{"formula": "amorphous Al2O3 with 7.2 F atoms/nm²", "case": "surface Al atom (bonded to 4 O and F; 6.3 Å below the adsorbate-free surface's top heavy atom) beside intact adsorbed MgCp2, 0.90 nm⁻² coverage", "xc": "HSE06 ΔSCF on r2SCAN+rVV10 geometries", "remark": "its lab check passed, but had no case like this; one small patch, and a learned potential made the glass; the surface is metastable, as it has a lower form; partly dissociated, with a bond stretched by over 18%; a bond of the surface opens", "Al 2p3/2 CLS relative to the substrate component [eV]": -0.47}
{"formula": "bare, unpassivated (10-10) AlN", "case": "surface Al atom (bonded to 4 N; 0.1 Å above the adsorbate-free surface's top heavy atom) beside reacted F2 (split into 2 × F (on Al)), 1.08 nm⁻² coverage", "xc": "HSE06 ΔSCF on r2SCAN+rVV10 geometries", "remark": "its lab check passed, but had no case like this; other products may be lower", "Al 2p3/2 CLS relative to the substrate component [eV]": 0.88}